DFT results

nitrogen solute at the Σ7 CSL symmetric tilt boundary (321)[-111] in fcc rhodium (one solute atom per 0.81 nm²) was studied in DFT-PBEsol (remark: the same calculation in r2SCAN missed its lab check), where its minimum segregation energy over all sites, relative to an interstitial site in bulk Rh (negative if bound) equals -0.92 eV.